DFT results

| Formula | Space group | Theory | Result |
|---|---|---|---|
| ScSbSe3 | Cm | rVV10 | shear modulus (Hill average) 22.13 GPa; Young's modulus (Hill average) 55.84 GPa; Poisson's ratio (Hill average) 0.262 |
| Pd3Au3InSb | Pm | MACE-MPA-0 (machine-learned potential) | shear modulus (Hill average) 18.22 GPa; Young's modulus (Hill average) 51.83 GPa; highest zone-centre vibration of the computed cell 141.9 cm⁻¹; energy of mixing from Pd6InSb and Au6InSb in the P-6m2 structure -33.57 meV/atom; Poisson's ratio (Hill average) 0.422; longitudinal speed of sound in a polycrystal 3.201 km/s |
| Ta2W3Si10 | C2/m | PET-OMat-S (machine-learned potential) | shear modulus (Hill average) 148.6 GPa; Young's modulus (Hill average) 357.2 GPa; Poisson's ratio (Hill average) 0.202; longitudinal speed of sound in a polycrystal 6.512 km/s; transverse speed of sound in a polycrystal 3.980 km/s; elastic Debye temperature 541.7 K |
| Ca2Ag4SnGe3 | Amm2 | PET-OMat-S (machine-learned potential) | shear modulus (Hill average) 21.14 GPa; Young's modulus (Hill average) 56.62 GPa; highest zone-centre vibration of the computed cell 237.8 cm⁻¹; energy of mixing from CaAg2Ge2 and CaAg2Sn2 in the I4/mmm structure 9.634 meV/atom; Poisson's ratio (Hill average) 0.339; longitudinal speed of sound in a polycrystal 3.695 km/s |
| CoIn5 | I4/mcm | SevenNet-0 (machine-learned potential) | shear modulus (Hill average) 11.90 GPa; Young's modulus (Hill average) 33.61 GPa; elastic constant C11 86.39 GPa; elastic constant C12 51.60 GPa; elastic constant C13 53.14 GPa; elastic constant C33 86.59 GPa |
| Tl5Br4I | C2/m | PET-OMat-S (machine-learned potential) | shear modulus (Hill average) 6.51 GPa; Young's modulus (Hill average) 17.17 GPa; Poisson's ratio (Hill average) 0.318; longitudinal speed of sound in a polycrystal 2.002 km/s; transverse speed of sound in a polycrystal 1.034 km/s; elastic Debye temperature 100.7 K |
| Sr2Mg2AgAu3Zn2 | C2 | PET-MAD-S 1.6 (machine-learned potential) | shear modulus (Hill average) 17.48 GPa; Young's modulus (Hill average) 47.51 GPa; highest zone-centre vibration of the computed cell 226.7 cm⁻¹; energy of mixing from SrMgAg2Zn and SrMgAu2Zn in the Imm2 structure -14.92 meV/atom; Poisson's ratio (Hill average) 0.359; longitudinal speed of sound in a polycrystal 3.184 km/s |
| MoReS4 | Pm | PET-OMat-S+D3(BJ) (machine-learned potential) | shear modulus (Hill average) 34.90 GPa; Young's modulus (Hill average) 84.58 GPa; Poisson's ratio (Hill average) 0.211 |
| Sr2ZnNBi | P21/m | GGA-PBEsol | shear modulus (Hill average) 28.40 GPa; Young's modulus (Hill average) 70.61 GPa; Poisson's ratio (Hill average) 0.243; longitudinal speed of sound in a polycrystal 3.695 km/s; transverse speed of sound in a polycrystal 2.152 km/s; elastic Debye temperature 242.7 K |
| ScCu4P2 | R-3m | MACE-MPA-0 (machine-learned potential) | shear modulus (Hill average) 23.07 GPa; Young's modulus (Hill average) 64.83 GPa; elastic constant C11 195.3 GPa; elastic constant C12 129.6 GPa; elastic constant C13 65.14 GPa; elastic constant C33 147.8 GPa |
| NiPdTl12 | I4/mmm | MACE-MPA-0 (machine-learned potential) | shear modulus (Hill average) 6.13 GPa; Young's modulus (Hill average) 17.19 GPa; highest zone-centre vibration of the computed cell 101.2 cm⁻¹; Poisson's ratio (Hill average) 0.403; longitudinal speed of sound in a polycrystal 1.859 km/s; transverse speed of sound in a polycrystal 0.750 km/s |
| RbLiTeCl6 | P312 | GGA-PBEsol | shear modulus (Hill average) 5.65 GPa; Young's modulus (Hill average) 14.84 GPa; elastic constant C11 24.45 GPa; elastic constant C12 10.83 GPa; elastic constant C13 9.22 GPa |
| SiGe3S8 | I-42m | r²SCAN+D3(BJ) | shear modulus (Hill average) 20.72 GPa; Young's modulus (Hill average) 51.86 GPa; energy of mixing from GeS2 and SiS2 in the P42/nmc structure -0.461 meV/atom |
| Ba2In2O5 | C2/m | MACE-MPA-0 (machine-learned potential) | shear modulus (Hill average) 34.11 GPa; Young's modulus (Hill average) 87.59 GPa; Poisson's ratio (Hill average) 0.284; longitudinal speed of sound in a polycrystal 4.369 km/s; transverse speed of sound in a polycrystal 2.399 km/s; elastic Debye temperature 302.8 K |
| MgPb2S2Se | P-3m1 | SevenNet-l3i5 (machine-learned potential) | shear modulus (Hill average) 25.46 GPa; Young's modulus (Hill average) 66.43 GPa; elastic constant C11 80.72 GPa; elastic constant C12 41.48 GPa; elastic constant C13 43.10 GPa; elastic constant C33 94.20 GPa |
| Zr3S2Se4 | P3m1 | rVV10 | shear modulus (Hill average) 22.88 GPa; Young's modulus (Hill average) 56.82 GPa; elastic constant C11 114.4 GPa; elastic constant C12 25.47 GPa |